Simulation summary

| crystal | symmetry | case | functional | result |
|---|---|---|---|---|
| ZnYGe (10-14) | P63/mmc | top layer Zn, then Ge, Ge, Zn and 4 Y | r²SCAN | outer atoms move out from slab middle (Zn) -0.25 Å |
| AlAuLa (100) | Pnma | top layer La, then Al | r²SCAN | outer atoms move out from slab middle (La) -0.25 Å |
| HgCd4Se5 | R3m | (11-20) surface, ending in HgCd4Se5 over HgCd4Se5 | r2SCAN+rVV10 | outer atoms move out from slab middle (Hg) -0.56 Å; outer atoms move out from slab middle (Cd) -0.54 Å |
| 1T-tantalum carbosulfide (0001) | - | top layer S, then Ta | r2SCAN+rVV10 | outer atoms move out from slab middle (S) 0.01 Å |
| triclinic magnesium pyroborate (10-1) | - | top layer O, then Mg | r²SCAN | outer atoms move out from slab middle (O) -0.12 Å |
| Pt5MgAs (101) | P4/mmm | top layer half a plane of Pt, then Pt and Pt | r²SCAN | outer atoms move out from slab middle (Pt) -0.28 Å |
| orthorhombic silver(II) fluoride (010) | - | top layer F, then Ag | r²SCAN | outer atoms move out from slab middle (F) -0.06 Å |
| Ba7Sr4Ca | C2/m | (310) surface, ending in Ba7Sr4Ca over Ba7Sr4Ca | r²SCAN | outer atoms move out from slab middle (Ca) -0.41 Å |
| K2In2B2P4O18H2 (011) | P-1 | top layer O, then K | r²SCAN | outer atoms move out from slab middle (O) -0.08 Å |
| IrNi (001) | C2/m | top layer Ni, then Ir | r²SCAN | outer atoms move out from slab middle (Ni) -0.14 Å |
| potassium pentafluoroantimonate(III) (K2SbF5) | Cmcm | (130) surface, top layer 2 F, then KSb | r²SCAN | outer atoms move out from slab middle (F) -0.23 Å |
| PtGeSeS2 (20-1) | C2/m | top layer Se, then Pt | r2SCAN+rVV10 | outer atoms move out from slab middle (Se) -0.02 Å |
| Sc5AsS4 | Immm | (011) surface, ending in half a plane of Sc over S, Sc, S, Sc and As | r²SCAN | outer atoms move out from slab middle (Sc) -0.23 Å |
| ErFe2Ge2 | I4/mmm | (001) surface, ending in half a plane of Er over Ge | r²SCAN | outer atoms move out from slab middle (Er) -0.39 Å |
| V3B4 (011) | Immm | top layer half a plane of V, then V and B | r²SCAN | outer atoms move out from slab middle (V) -0.20 Å |
| Co2Sc (110) | Fd-3m | top layer half a plane of Co, then ScCo | r²SCAN | outer atoms move out from slab middle (Co) -0.21 Å |
| GaCrB2O6 (01-12) | R-3 | top layer half a plane of B2O2, then 2 O | r2SCAN+U | outer atoms move out from slab middle (B) -0.56 Å; outer atoms move out from slab middle (O) -0.17 Å |
| Ag2Pd2Sr3Ge4 (010) | Immm | top layer Ag2Pd2Sr3Ge4, then Ag2Pd2Sr3Ge4 | r²SCAN | outer atoms move out from slab middle (Ag) -0.17 Å; outer atoms move out from slab middle (Pd) -0.23 Å |
| W7Ti (100) | Im-3m | top layer half a plane of W, then TiW3 | r²SCAN | outer atoms move out from slab middle (W) -0.25 Å |
| BeZnSe2 (112) | P-4m2 | top layer Se, then ZnBe | r²SCAN | outer atoms move out from slab middle (Se) 0.13 Å |
| Ba5Si3 | P4/ncc | (112) surface, ending in Ba over Ba and Ba | r²SCAN | outer atoms move out from slab middle (Ba) -0.12 Å |
| AlZnBa6 (101) | I4/mmm | top layer half a plane of Zn, then Ba | r²SCAN | outer atoms move out from slab middle (Zn) -0.56 Å |
| CuSbSe (001) | Pnma | top layer SbSe, then Cu | r²SCAN | outer atoms move out from slab middle (Se) -0.15 Å; outer atoms move out from slab middle (Sb) 0.05 Å |
| LiEu2IrO6 | P21/c | (001) surface, ending in half a plane of Eu2O2 over 2 O, LiIr, 2 O, Eu2O2 and 2 O | r²SCAN | outer atoms move out from slab middle (O) 0.06 Å; outer atoms move out from slab middle (Eu) -0.34 Å |
| half-Heusler BiNiMg (100) | - | top layer half a plane of Ni, then MgBi | r²SCAN | outer atoms move out from slab middle (Ni) -0.35 Å |
| chalcopyrite copper indium sulfide (110) | I-42d | top layer S, then CuIn | r²SCAN | outer atoms move out from slab middle (S) -0.02 Å |
| BaSrSnSe4 | Ama2 | (110) surface, ending in Se over Se and Se | r2SCAN+rVV10 | outer atoms move out from slab middle (Se) -0.18 Å |
| WAl2O6 (001) | P42/mnm | top layer AlO2, then WO2 | r²SCAN | outer atoms move out from slab middle (Al) -0.27 Å; outer atoms move out from slab middle (O) -0.01 Å |
| LaCoAsN | P4/nmm | (100) surface, ending in LaCoAsN over LaCoAsN | r²SCAN | outer atoms move out from slab middle (La) -0.23 Å; outer atoms move out from slab middle (Co) -0.16 Å; outer atoms move out from slab middle (As) 0.19 Å; outer atoms move out from slab middle (N) -0.27 Å |
| CoC4N2H4Cl2 (010) | Cmmm | top layer 2 H, then Cl | r2SCAN+rVV10 | outer atoms move out from slab middle (H) -0.01 Å |
| Al7Ni3 (111) | Im-3m | top layer Al, then Ni3Al3 | r²SCAN | outer atoms move out from slab middle (Al) -0.20 Å |
| C8H6Br2CdN4 (011) | Cmcm | top layer 2 H, then 4 H | r2SCAN+rVV10 | outer atoms move out from slab middle (H) -0.27 Å |